We ran HSE06 on the In_Zn defect in BaAuZn2Si [I4mm] (1 in 10) and found that its density of states within about 0.4 eV of the Fermi energy is 0.314 states/eV per atom.
When the neutral V_Bi defect (next to 6 Au and 1 Ge) in Au4GeBi2 [P21/m] (28-atom cell) is calculated with r2SCAN, the density of states within about 0.4 eV of the Fermi energy is 0.387 states/eV per atom.
We ran HSE06 on the neutral V_Cu defect in CuTiZrS4 [Imma] (28-atom cell) and found that its density of states within about 0.4 eV of the Fermi energy is 0.347 states/eV per atom.
We ran r2SCAN-L on L12 Ni3Sn [Pm-3m] and found that its density of states within about 0.4 eV of the Fermi energy is 0.830 states/eV per atom.
When the neutral V_Au defect (site 3 of 3) in Ba2Au4Ga3Sn [P-4m2] (30-atom cell) is calculated with PBEsol, the density of states within about 0.4 eV of the Fermi energy is 0.522 states/eV per atom.
When Ta2CoNi5Al4 [I4/mmm] is calculated with PBEsol (remark: doubtful: the average over energy may be far from the value at the Fermi level itself, and can even change the other way), the density of states within about 0.4 eV of the Fermi energy is 0.687 states/eV per atom.
We ran SOGGA on La2Zn7Ag [Amm2] and found that its density of states within about 0.4 eV of the Fermi energy is 0.631 states/eV per atom.
We ran r2SCAN+SOC on the neutral V_La defect (site 2 of 2) in La6CuSe5 [C2/m] (36-atom cell) and found that its density of states within about 0.4 eV of the Fermi energy is 0.621 states/eV per atom.
When the Ag_Ir defect (site 2 of 3) in La2Ir5B4 [Fmmm] (1 in 15) is calculated with HSE12s, the density of states within about 0.4 eV of the Fermi energy is 0.288 states/eV per atom.
We ran HISS on UNiPt4 [F-43m] and found that its density of states within about 0.4 eV of the Fermi energy is 0.818 states/eV per atom.
When the Pd_Ir defect (site 3 of 3) in W2Ru3Ir3 [Pm] (1 in 12) is calculated with r2SCAN, the density of states within about 0.4 eV of the Fermi energy is 0.493 states/eV per atom.
When Hf5Sn3 [P63/mcm] is calculated with HSEsol, the density of states within about 0.4 eV of the Fermi energy is 0.437 states/eV per atom.
When the Cd_Ga defect in GaSn2Sb [I-42d] (1 in 8) is calculated with HSE06, the density of states within about 0.4 eV of the Fermi energy is 0.125 states/eV per atom.
When the neutral Sn_Ti defect in TiV2Sn [P42/mmc] (32-atom cell) is calculated with HISS, the density of states within about 0.4 eV of the Fermi energy is 0.683 states/eV per atom.
When Tl substituting for Al (11-fold site) in delta-Pd2Al3 [P-3m1] (1 in 27) is calculated with HSE06, the density of states within about 0.4 eV of the Fermi energy is 0.208 states/eV per atom.
We ran r2SCAN+SOC on CaAl2Si2 [P63/mmc] and found that its density of states within about 0.4 eV of the Fermi energy is 0.146 states/eV per atom.
We ran rMS-RPBEl on the neutral S_Ni defect (site 1 of 2) in Ni2GaS3 [Cc] (36-atom cell) and found that its density of states within about 0.4 eV of the Fermi energy is 0.682 states/eV per atom.
When the Zn_Pt defect in FePtCu2 [I-4m2] (1 in 8) is calculated with r2SCAN, the density of states within about 0.4 eV of the Fermi energy is 0.559 states/eV per atom, the spin polarization near the Fermi level is -53.79 %, the net magnetic moment of the simulation cell (spin only) is 28.04 μ_B and the max. atomic spin moment ms is 3.330 μ_B.
We ran rVV10 on the I_Te defect (site 2 of 4) in HfTiSe2Te2 [P3m1] (1 in 12) and found that its density of states within about 0.4 eV of the Fermi energy is 0.488 states/eV per atom.
When a neutral Al vacancy (site 1 of 5) in Mo2CoAl9 [P1] (36-atom cell) is calculated with HSE06, the density of states within about 0.4 eV of the Fermi energy is 0.324 states/eV per atom.
When the neutral H_i defect in TiTaW2 [P4mm] (32-atom cell) is calculated with HSE06, the density of states within about 0.4 eV of the Fermi energy is 0.824 states/eV per atom.
When hexagonal TaB2 is calculated with MN12-SX, the density of states within about 0.4 eV of the Fermi energy is 0.279 states/eV per atom.
We ran PBEsol on the Al_Zn defect in Rh2Zn [I4/mmm] (1 in 9) and found that its density of states within about 0.4 eV of the Fermi energy is 1.154 states/eV per atom.
We ran r2SCAN on Y2C [Fd-3m] and found that its density of states within about 0.4 eV of the Fermi energy is 0.775 states/eV per atom.
When N substituting for B in Mg2Sc2Ir4B [I4/mmm] (1 in 4) is calculated with HSEsol, the density of states within about 0.4 eV of the Fermi energy is 0.172 states/eV per atom.
We ran LDA on TiMo2Se6 [P3m1] and found that its density of states within about 0.4 eV of the Fermi energy is 0.225 states/eV per atom.
We ran PBEsol on the Al_Fe defect (next to 3 Co, 7 Fe and 4 Ge) in Fe4CoGe2 [R-3m] (1 in 16) and found that its density of states within about 0.4 eV of the Fermi energy is 0.653 states/eV per atom, its spin polarization near the Fermi level is -4.97 %, its net magnetic moment of the simulation cell (spin only) is 32.33 μ_B and its max. atomic spin moment ms is 2.410 μ_B.
When Pd2GaS3 [Cm] is calculated with WC, the density of states within about 0.4 eV of the Fermi energy is 0.330 states/eV per atom.
We ran PBEsol on the Pt_Rh defect (site 1 of 3) in Sr2Rh4CuSb3 [C222] (1 in 12) and found that its density of states within about 0.4 eV of the Fermi energy is 0.629 states/eV per atom.
We ran MS0 on the neutral V_Pt defect (next to 4 Ir and 8 Pt) in Ir4Pt5 [I4/mmm] (27-atom cell) and found that its density of states within about 0.4 eV of the Fermi energy is 1.254 states/eV per atom.
We ran HSE06 on the neutral V_Se defect (next to 1 Sb and 2 Ti) in a sheet of TiSbSe4 (36-atom cell) and found that its density of states within about 0.4 eV of the Fermi energy is 0.236 states/eV per atom.
When Ru3PtPd2Si3 [Pm] is calculated with r2SCAN+SOC, the density of states within about 0.4 eV of the Fermi energy is 0.644 states/eV per atom.